Calculated properties

1. a-In–Ga–Zn–O with cation ratio In:Ga:Zn = 4:1:1, O atom (bonded to 4 In at 2.12 to 2.35 Å), pristine, quenched model 5: LAK on r²SCAN geometries (remark: such values missed their lab check; a learned potential made the glass) ¹⁷O quadrupole coupling constant (C_Q) 1.67 MHz
2. α-cristobalite SiO2(101) with 4.9 single silanols per nm², reaction O-AlMeCl* + OH → O-AlCl(OH)* + Me (ligand's substitution by a radical; following O-H* + AlMe2Cl → O-AlMeCl* + CH4; the grafted Al is bonded to one O and one OH of the surface), 1.63 nm² cell: ωB97M-V//r²SCAN+rVV10 (remark: not checked against measurements; a barrierless path may exist; the saddle may be that of another motion) ETS relative to separated reactants -1.23 eV, reverse barrier from the adsorbed products 0.76 eV
3. PtAl2 (Fm-3m), Br bound to the Al vacancy, Br coordinated by 4 Pt and 6 Al, vacancy formation energy included, Br referenced to Br2 gas and removed Al to elemental Al: PBEsol on rescaled r²SCAN geometries (remark: not checked against measurements) solution energy without ZPE correction 2.16 eV, energy of solution corrected for zero-point vibrations using r2SCAN frequencies 2.17 eV
4. bare β-Ga2O3(010), surface Ga atom (bonded to 3 O, and to F of the adsorbate; 0.1 Å below the adsorbate-free surface's top heavy atom) beside reacted SiF4 (split into F3Si (on Ga and O) and F (on Ga)), coverage 0.73 per nm²: r²SCAN ΔSCF on r²SCAN+rVV10 geometries (remark: its lab check passed, but had no case like this; the surface is metastable, as it has a lower form; its calibration, in a metal, may not carry over; other products may be lower) EB(Ga 2p3/2) (adsorbate-free surface E_vac = 0, calibrated to one experimental line) 1123.26 eV